DFT results

When a Ga–vacancy defect pair (GaAl–VO) in theta-aluminum oxide (charge -1, spin 1/2, on the Al site with 4 O at a mean 1.77 Å and the O site with 3 Al at a mean 1.79 Å, about C1 symmetry, nucleus: O with 2 Al at 1.80 to 1.84 Å and 1 Ga at 1.91 Å, 4.36 Å from the atom with the most spin) is calculated with HSE06, the ¹⁷O HFC principal value A$_{ii}$ (lowest in magnitude) is -56.4 MHz, the ¹⁷O principal hyperfine coupling constant (middle by magnitude) is -57.0 MHz, the ¹⁷O A-tensor eigenvalue of largest magnitude is -75.4 MHz and the core spin-polarisation contribution to A$_{iso}$(¹⁷O) is 3.92 MHz. We ran HSE06 on a C–K defect pair ($\mathrm{C_{Si}}$–$\mathrm{K_{i}}$) in alpha-quartz silica (charge 0, spin 1/2, about C1 symmetry, nucleus: O with 1 C at 1.37 Å, 1 Si at 1.64 Å and 1 K at 2.48 Å, 1.37 Å from the atom with the most spin) and found that its ¹⁷O HFC principal value A$_{ii}$ (lowest in magnitude) is 3.49 MHz, its ¹⁷O principal hyperfine coupling constant (middle by magnitude) is 4.01 MHz, its ¹⁷O A-tensor eigenvalue of largest magnitude is -45.1 MHz and its core spin-polarisation contribution to A$_{iso}$(¹⁷O) is 11.8 MHz. When a Ga–W defect pair (GaHf–WHf) in ordered Hf$_{0.5}$Zr$_{0.5}$O$_{2}$ [Pc] (polar orthorhombic phase, Hf and Zr in alternate (001) planes, charge -2, spin 3/2, about C1 symmetry, nucleus: O with 1 Zr at 2.11 Å, 1 Hf at 2.12 Å and 1 W at 2.12 Å, 2.12 Å from the atom with the most spin) is calculated with HSE06, the ¹⁷O HFC principal value A$_{ii}$ (lowest in magnitude) is 1.21 MHz, the ¹⁷O principal hyperfine coupling constant (middle by magnitude) is -1.53 MHz, the ¹⁷O A-tensor eigenvalue of largest magnitude is 4.55 MHz and the core spin-polarisation contribution to A$_{iso}$(¹⁷O) is 1.12 MHz. We ran HSE06 on a S–Sn defect pair (SO–SnHf) in m-hafnia (charge +1, spin 1/2, on the O site with 3 Hf at a mean 2.08 Å, about C1 symmetry, nucleus: O with 3 Hf at 2.08 to 2.14 Å, 2.97 Å from the atom with the most spin) (remark: this charge is never the stable one) and found that its ¹⁷O HFC principal value A$_{ii}$ (lowest in magnitude) is -2.31 MHz, its ¹⁷O principal hyperfine coupling constant (middle by magnitude) is -2.36 MHz, its ¹⁷O A-tensor eigenvalue of largest magnitude is -16.3 MHz and its core spin-polarisation contribution to A$_{iso}$(¹⁷O) is 3.74 MHz. We ran HSE06 on an Al–Ta defect pair (AlZr–TaZr) in monoclinic zirconium dioxide (charge +1, spin 1/2, about C1 symmetry, nucleus: O with 1 Al at 1.85 Å and 2 Zr at 2.05 to 2.17 Å, 2.67 Å from the atom with the most spin) (remark: a lower, rearranged state exists) and found that its ¹⁷O HFC principal value A$_{ii}$ (lowest in magnitude) is -0.70 MHz, its ¹⁷O principal hyperfine coupling constant (middle by magnitude) is -0.77 MHz, its ¹⁷O A-tensor eigenvalue of largest magnitude is -19.6 MHz and its core spin-polarisation contribution to A$_{iso}$(¹⁷O) is 5.05 MHz.